1. ordered AgAl<sub>0.5</sub>In<sub>0.5</sub>S<sub>0.5</sub>Te<sub>1.5</sub> in P1: r2SCAN directionally averaged hole effective mass (harmonic mean) 0.307 m_e